Calculated properties

At the r2SCAN+rVV10 level, K3AuI6 in P21/c, monoclinic shows a D_calc of 4.43 g/cm³, a signed distance to the hull of all other phases (positive above) of 29 meV/atom and an E_coh of 2.55 eV/atom.